First-principles data

formula & symmetry & case & theory & remark & result \\
\hline
ilmenite-type LiNbO3 & R-3 & Se substituting for Li, 1 in 8 & PBEsol & - & total spin moment per cell 1 μB; largest local spin magnetic moment μ_spin 0.250 μB \\
RuPtAl4 & R-3m & - & PBEsol+DMFT & - & largest lasting magnetic moment of any d shell in the paramagnetic regime 0.031 μB; largest instantaneous d-electron local moment 1.340 μB \\
Th2Tl2Au2SeS5 & Amm2 & - & PBE0 & - & median photon energy of the optical transitions 6.085 eV \\
Pd2AuSe3 & P-3m1 & Cu substituting for Au, 1 in 6 & r2SCAN+SOC & - & near-Fermi-level density of states (DOS, window half-width ≈ 0.4 eV) 0.346 states/eV per atom \\
MgZn4S3Te2 & Cm & neutral Cu interstitial defect (Cu_i), 30 atoms per supercell & r2SCAN & - & largest host-atom relaxation distance 0.159 Å \\
In5Ga3TeSe7 & P3m1 & neutral Se-site vacancy (V_Se) (site 7 of 7), 48 atoms per supercell & HISS+SOC & - & calculated largest Eg near the Fermi energy 0.359 eV; calculated gap between the highest occupied and lowest unoccupied levels 0.359 eV \\
Na3LiO4 & Amm2 & - & HSE06 & - & crystallographic density Dx 2.083 g/cm3; average nearest-neighbour interatomic distance 1.822 Å; mean separation ⟨d⟩ between lithium and its 4 closest neighbors 2.013 Å; mean separation ⟨d⟩ between sodium and its 4 closest neighbors 2.256 Å \\
LaVNiP2 & I-4m2 & - & PBEsol & - & single-crystal elastic constant C13 88.23 GPa; single-crystal elastic constant C33 107.2 GPa; single-crystal elastic constant C44 59.68 GPa; largest local spin magnetic moment μ_spin 0.854 μB; isotropic Poisson ratio (VRH) 0.293; polycrystalline longitudinal elastic wave velocity vl 5.333 km/s \\
Tl2Cu2ZrS4 & P-1 & P at the S position (P_S) (3-fold site), substitution level 1/12 & r2SCAN & - & lattice parameter a 3.746 Å; b-axis length 7.208 Å; unit cell dimension c 7.699 Å; mean separation between the doped site and its nearest neighbour (NN) 2.298 Å; per-atom volume change ΔV/V0 0.083 % \\
CdBiO3 & R3 & - & HSE06 & - & bulk modulus B 114 GPa \\
TaRh & P4/mmm & (101) surface, 4.6 Å film & PBEsol & - & surface energy per unit area 2.4 J/m2 \\
InGa5Sb6 & R3 & neutral Ga interstitial, 24-atom cell, from the pure elements & LDA & doubtful: it includes the strain energy of another functional's geometry & formation enthalpy 1.0 eV \\
wurtzite-derived ZnSiN2 & - & In at the Si position (In_Si), substitution level 1/8 & r2SCAN+rVV10 & - & substitution energy E_sub 6.0 eV \\
InAuCuBi & P3m1 & - & r2SCAN+SOC & doubtful: it includes the strain energy of another functional's geometry & ΔEf -0.1 eV atom⁻¹ \\
AgNCO & P21/m & Cr at the Ag position (Cr_Ag), substitution level 1/8 & rVV10 & - & calculated gap between the highest occupied and lowest unoccupied levels 1.005 eV \\
Pd5Au2Cu & Pbam & neutral Au antisite on the Cu site (Au_Cu), 32 atoms per supercell & optPBE-vdW & - & near-Fermi-level density of states (DOS, window half-width ≈ 0.4 eV) 1.086 states/eV per atom \\